Within the study of adsorption in HSE06 (starting from r²SCAN's structures), the (112) surface of W2CoB2 [Immm] is found to have an oxygen adsorption energy calculated with the HSE06 hybrid functional of -1.298 eV. Within the study of adsorption in HSE06 (starting from r²SCAN's structures), the (001) facet of MoNb4C4 [I4/m, no. 87] is found to have an oxygen adsorption energy calculated with the HSE06 hybrid functional of -0.77 eV, a HSE06 adsorption energy of OH of -0.88 eV and a HSE06 adsorption energy of O relative to that of OH of 0.11 eV. The (001) facet of WSi [P4/nmm, no. 129] was studied in the study of adsorption in HSE06 (starting from r²SCAN's structures), where its oxygen adsorption energy calculated with the HSE06 hybrid functional equals -0.333 eV. Within the study of adsorption in HSE06 (starting from r²SCAN+rVV10's structures), the (110) surface of In8As7P [F-43m] (remark: on one of two sides that nearly tie) is found to have an oxygen adsorption energy calculated with the HSE06 hybrid functional of 1.02 eV, a sulfur adsorption energy calculated with the HSE06 hybrid functional of 0.35 eV and a ΔΔE_ads(O − S) from HSE06 hybrid DFT of 0.67 eV. Within the study of adsorption in HSE06 (starting from r²SCAN+rVV10's structures), the (100) facet of defect chalcopyrite zinc gallium telluride [I-4, no. 82] is found to have an oxygen adsorption energy calculated with the HSE06 hybrid functional of 1.68 eV, a sulfur adsorption energy calculated with the HSE06 hybrid functional of 0.13 eV and a ΔΔE_ads(O − S) from HSE06 hybrid DFT of 1.55 eV. The (10-14) facet of B6C [R-3m, no. 166] was studied in the study of adsorption in HSE06 (starting from r²SCAN's structures), where its oxygen adsorption energy calculated with the HSE06 hybrid functional equals -1.802 eV. The (100) surface of MgTi3N4 [Pm-3m] was studied in the study of adsorption in HSE06 (starting from r²SCAN's structures) (remark: on one of two sides that nearly tie), where its oxygen adsorption energy calculated with the HSE06 hybrid functional equals -0.019 eV. Within the study of adsorption in HSE06 (starting from r²SCAN+rVV10's structures), the (102) surface of Mg2AuInTe4 [I-42m] is found to have an oxygen adsorption energy calculated with the HSE06 hybrid functional of 0.85 eV, a sulfur adsorption energy calculated with the HSE06 hybrid functional of 0.20 eV and a ΔΔE_ads(O − S) from HSE06 hybrid DFT of 0.654 eV. Within the study of adsorption in HSE06 (starting from r²SCAN+rVV10's structures), the (100) surface of GeSbSe [C2/m] is found to have an oxygen adsorption energy calculated with the HSE06 hybrid functional of 1.22 eV, a sulfur adsorption energy calculated with the HSE06 hybrid functional of 1.10 eV and a ΔΔE_ads(O − S) from HSE06 hybrid DFT of 0.12 eV. Within the study of adsorption in HSE06 (starting from r²SCAN's structures), the (100) facet of AuAgS [P2_1/m, no. 11] (slab: large) is found to have an oxygen adsorption energy calculated with the HSE06 hybrid functional of 2.79 eV, a sulfur adsorption energy calculated with the HSE06 hybrid functional of 1.12 eV and a ΔΔE_ads(O − S) from HSE06 hybrid DFT of 1.662 eV. The (01-12) facet of icosahedral boron arsenide (B6As) was studied in the study of adsorption in HSE06 (starting from r²SCAN's structures), where its oxygen adsorption energy calculated with the HSE06 hybrid functional equals 0.54 eV, its sulfur adsorption energy calculated with the HSE06 hybrid functional equals -1.53 eV and its ΔΔE_ads(O − S) from HSE06 hybrid DFT equals 2.07 eV. The (011) facet of Al2BaTe2Se2 [Cccm, no. 66] was studied in the study of adsorption in HSE06 (starting from r²SCAN+rVV10's structures), where its oxygen adsorption energy calculated with the HSE06 hybrid functional equals 0.74 eV, its sulfur adsorption energy calculated with the HSE06 hybrid functional equals 0.05 eV and its ΔΔE_ads(O − S) from HSE06 hybrid DFT equals 0.69 eV. Within the study of adsorption in HSE06 (starting from r²SCAN's structures), the (101) facet of InNi2Ti2 [P4_2/mnm, no. 136] is found to have an oxygen adsorption energy calculated with the HSE06 hybrid functional of -1.76 eV, a nitrogen adsorption energy calculated with the HSE06 hybrid functional of -1.95 eV and a ΔΔE_ads(N − O) from HSE06 hybrid DFT of -0.185 eV. The (001) facet of Rh3NiDy4 [Pmmm, no. 47] was studied in the study of adsorption in HSE06 (starting from r²SCAN's structures), where its oxygen adsorption energy calculated with the HSE06 hybrid functional equals -2.11 eV, its nitrogen adsorption energy calculated with the HSE06 hybrid functional equals -1.69 eV and its ΔΔE_ads(N − O) from HSE06 hybrid DFT equals 0.418 eV. The (010) facet of Si4Te3Se [P2/c, no. 13] was studied in the study of adsorption in HSE06 (starting from r²SCAN+rVV10's structures), where its oxygen adsorption energy calculated with the HSE06 hybrid functional equals 0.03 eV, its sulfur adsorption energy calculated with the HSE06 hybrid functional equals -0.47 eV and its ΔΔE_ads(O − S) from HSE06 hybrid DFT equals 0.50 eV. The (001) surface of Cu3SbTe4 [I-42m] was studied in the study of adsorption in HSE06 (starting from r²SCAN+rVV10's structures), where its oxygen adsorption energy calculated with the HSE06 hybrid functional equals 1.98 eV, its sulfur adsorption energy calculated with the HSE06 hybrid functional equals 1.13 eV and its ΔΔE_ads(O − S) from HSE06 hybrid DFT equals 0.853 eV. Within the study of adsorption in HSE06 (starting from r²SCAN+rVV10's structures), the (010) facet of β-NaFeO2-type zinc germanium nitride is found to have an oxygen adsorption energy calculated with the HSE06 hybrid functional of 2.36 eV, a sulfur adsorption energy calculated with the HSE06 hybrid functional of -0.18 eV and a ΔΔE_ads(O − S) from HSE06 hybrid DFT of 2.54 eV. The (10-17) facet of SnPb4Te5 [R-3m, no. 166] was studied in the study of adsorption in HSE06 (starting from r²SCAN+rVV10's structures), where its oxygen adsorption energy calculated with the HSE06 hybrid functional equals 1.76 eV, its sulfur adsorption energy calculated with the HSE06 hybrid functional equals 0.54 eV and its ΔΔE_ads(O − S) from HSE06 hybrid DFT equals 1.22 eV. The (11-2) facet of V5TaC4 [C2/m, no. 12] was studied in the study of adsorption in HSE06 (starting from r²SCAN's structures), where its oxygen adsorption energy calculated with the HSE06 hybrid functional equals -2.34 eV. Within the study of adsorption in HSE06 (starting from r²SCAN+rVV10's structures), the (100) facet of PtGeSe [Pca2_1, no. 29] is found to have an oxygen adsorption energy calculated with the HSE06 hybrid functional of 1.53 eV, a sulfur adsorption energy calculated with the HSE06 hybrid functional of -0.39 eV and a ΔΔE_ads(O − S) from HSE06 hybrid DFT of 1.93 eV. Within the study of adsorption in HSE06 (starting from r²SCAN's structures), the (0001) facet of GaNb4GeC2 [P-6m2, no. 187] is found to have an oxygen adsorption energy calculated with the HSE06 hybrid functional of -2.631 eV. The (010) surface of Mg3TeSe2 [Cc] was studied in the study of adsorption in HSE06 (starting from r²SCAN+rVV10's structures), where its oxygen adsorption energy calculated with the HSE06 hybrid functional equals 1.08 eV, its sulfur adsorption energy calculated with the HSE06 hybrid functional equals 0.43 eV and its ΔΔE_ads(O − S) from HSE06 hybrid DFT equals 0.65 eV. The (111) facet of Ga2Nb4C [Fd-3m, no. 227] was studied in the study of adsorption in HSE06 (starting from r²SCAN's structures), where its oxygen adsorption energy calculated with the HSE06 hybrid functional equals -2.729 eV. Within the study of adsorption in HSE06 (starting from r²SCAN's structures), the (112) facet of Au4Pd2Ca [I4/mmm, no. 139] is found to have an oxygen adsorption energy calculated with the HSE06 hybrid functional of 1.65 eV.